| formula | symmetry | functional | result |
|---|---|---|---|
| LaPtP | P63/mmc | r²SCAN | volume 21 Å³ per atom |
| Ni3BaSe4 | P21/c | r²SCAN | density 5.99 g/cm³; energy above competing phases 36 meV/atom; cohesive energy 4.09 eV/atom; states at Fermi level 0.46 per eV per atom |